Calculated properties

crystal & system & method & remark & ¹⁴N Fermi contact hyperfine constant [MHz] & dipolar hyperfine coupling T of ¹⁴N (A∥ = A$_{iso}$ + 2T) [MHz] \\
\hline
2H-aluminum nitride & ruthenium substitutional on aluminum, charge -1, spin 1, about C3v symmetry, nucleus: N with 3 Al at 1.86 Å and 1 Ru at 2.13 Å, 2.13 Å from the atom with the most spin & r2SCAN on HSE06 geometries & the ground state is unsure; in a test radical the isotropic part was over 25% off the all-electron value & -1.05 & -0.79 \\